Computed values

r2SCAN+rVV10 run on one H2O molecule on free-standing monolayer h-BN with a 13-atom hole (the three rings about one B) whose 9 rim atoms each carry one H, at the transition state for passing through finished: maximum guest harmonic frequency in the rigid-sheet approximation = 3896 cm-1, guest harmonic frequency ω (mode 2 in descending order, sheet held rigid) = 3790 cm-1, 3rd highest harmonic normal-mode frequency of the guest with all host atoms frozen = 1606 cm-1, guest harmonic frequency ω (4th highest mode, fixed sheet) = 259 cm-1, guest harmonic frequency ω (5th highest mode, fixed sheet) = 185 cm-1, imaginary frequency νi of the reaction-coordinate mode (fixed membrane) = 127 cm-1